Calculated properties

Calculations on an O atom (neighbours Ga at 1.92 Å (which has 4 O), In at 2.19 Å (3 O), In at 2.34 Å (5 O), In at 2.40 Å (6 O); 2.75 Å from the defect) at an O vacancy holding one H (charge 0; as H on metal; the missing O was bonded to 2 In and 2 Zn; nearest metals Zn at 1.9 Å, In at 2.0 Å, In at 2.5 Å, Zn at 2.8 Å and In at 3.5 Å) in a-InGaZnO₄ cooled at a rate of 270 × 10¹² K/s with HSE06 on r2SCAN geometries (remark: a learned potential made the glass; this form is never the stable one in HSE06) yield a spin-up minus spin-down s-electron count in the atomic PAW sphere of 0.004 electrons and a n_p↑ − n_p↓ within the atomic PAW sphere of 0.053 electrons.